First-principles data

2H-WS2 (space group P63/mmc) with Tc replacing 4.17% of the W atoms (7.7×10²⁰ cm⁻³), bulk, supercell with neutral dopants, fixed undoped r2SCAN+rVV10 lattice, Wyckoff site symmetry mm2, spin-orbit coupling omitted; r2SCAN on r2SCAN+rVV10 geometries (remark: not checked against measurements; another form is close in energy, and other methods may prefer it); calculated mean energy of the majority-spin in-gap impurity band above the valence band maximum 0.72 eV; calculated minimum energy E_min of the impurity-derived majority-spin gap states (vs. VBM) 0.54 eV; calculated E_top − E_VBM of the majority-spin in-gap impurity band 0.80 eV; proportion of majority-spin in-gap impurity band states occupied by electrons 99 %; fraction of the majority-spin in-gap impurity band localized on Tc 32 %; in-gap IB weight on the NN atoms of Tc (majority spin, ↑) 16 %
bulk GaSb (F-43m) in which C substitutes for 6.25% of the Ga (N_C = 1.1×10²¹ cm⁻³), periodic impurity array (q = 0), undoped r2SCAN+rVV10 latt. params., w/o SOC; HSE06 on r2SCAN geometries (remark: not checked against measurements; its carriers are neither clearly free nor bound); calculated mean energy of the majority-spin in-gap impurity band above the valence band maximum 0.66 eV; calculated minimum energy E_min of the impurity-derived majority-spin gap states (vs. VBM) -0.01 eV; calculated E_top − E_VBM of the majority-spin in-gap impurity band 0.79 eV; proportion of majority-spin in-gap impurity band states occupied by electrons 75 %; fraction of the majority-spin in-gap impurity band localized on C 13 %; in-gap IB weight on the NN atoms of C (majority spin, ↑) 42 %
P-4m2 phase of InAlP2 with tin substituted for 6.25% of its aluminum atoms (6.8×10²⁰ dopants per cm³), ordered alloy, periodically repeated neutral dopants, lattice constants fixed at the undoped r2SCAN values, no SOC; TASK on r2SCAN geometries (remark: not checked against measurements); calculated mean energy of the majority-spin in-gap impurity band above the valence band maximum 2.07 eV; calculated minimum energy E_min of the impurity-derived majority-spin gap states (vs. VBM) 1.94 eV; calculated E_top − E_VBM of the majority-spin in-gap impurity band 2.15 eV; proportion of majority-spin in-gap impurity band states occupied by electrons 100 %; fraction of the majority-spin in-gap impurity band localized on Sn 29 %; in-gap IB weight on the NN atoms of Sn (majority spin, ↑) 50 %
ZnO:Mn (P63mc, [Mn] = 1.2×10²¹ cm⁻³, 2.78% of Zn sites), periodic dopants in charge state q = 0, undoped lattice parameters from r2SCAN, w/o SOC; TASK on r2SCAN geometries (remark: not checked against measurements; the valence band edge is ill-defined); calculated mean energy of the majority-spin in-gap impurity band above the valence band maximum 0.59 eV; calculated minimum energy E_min of the impurity-derived majority-spin gap states (vs. VBM) 0.49 eV; calculated E_top − E_VBM of the majority-spin in-gap impurity band 0.69 eV; proportion of majority-spin in-gap impurity band states occupied by electrons 100 %; fraction of the majority-spin in-gap impurity band localized on Mn 60 %; in-gap IB weight on the NN atoms of Mn (majority spin, ↑) 26 %
2H-MoS2 (P63/mmc) containing 2.3×10²¹ cm⁻³ substitutional Cl_S defects (6.25% of S sites), bulk van der Waals crystal, ordered neutral dopants, lattice fixed at undoped-host r2SCAN+rVV10 values, 3m site, without spin-orbit coupling; HSE06 on r2SCAN+rVV10 geometries (remark: not checked against measurements; another form is close in energy, and other methods may prefer it); calculated mean energy of the majority-spin in-gap impurity band above the valence band maximum 1.05 eV; calculated minimum energy E_min of the impurity-derived majority-spin gap states (vs. VBM) 0.56 eV; calculated E_top − E_VBM of the majority-spin in-gap impurity band 1.73 eV; proportion of majority-spin in-gap impurity band states occupied by electrons 89 %; fraction of the majority-spin in-gap impurity band localized on Cl 9 %; in-gap IB weight on the NN atoms of Cl (majority spin, ↑) 76 %